Calculated properties

Formula, Symmetry, Case, Theory, Highest stable defect charge state [e], Lowest thermodynamically stable charge state [e]
ordered AlSb0.75As0.25, P-43m, "B-for-As substitution (B_As), ordered alloy", r²SCAN+rVV10 with HSE06 band edges, 0.00, -2